DFT results

Calculations on monoclinic Sr3Nb4O8Te (space group C2/m) with PBEsol yield a volume of 15.3 Å³ per atom.
With a model fitted to full electron-phonon transport (PBEsol, on bands fitted to HSE06's, with spin-orbit coupling), we obtain for rhombohedral K2Ge2O3 (space group R-3m) (carriers: both) an optimized power factor S²σ for electron doping (directional mean, model calibrated on full matrix elements) of 3.9 μW/(cm K²).